DFT results

At the r2SCAN+rVV10 level, HgCd4S4Te(010) surface (No. 8) (slab thickness = 8.4 Å) (remark: doubtful: it includes the strain energy of another functional's geometry) shows a specific surface energy of 0.5 J/m².
At the DFT (r2SCAN) level, Ge5Si4C(11-20) surface (No. 160) (slab thickness = 7.6 Å) shows a conduction band minimum below the vacuum level of 4.7 eV.
According to vdW-DF2, mazorite (Ba3P2O8) has a calculated widest band gap in the vicinity of the Fermi level of 5.510 eV and a calculated gap between the highest occupied and lowest unoccupied levels of 5.510 eV.
At the DFT (LDA) level, MnTi4Zr(010) surface (No. 12) (slab thickness = 8.9 Å) shows a work function φ of 4.2 eV.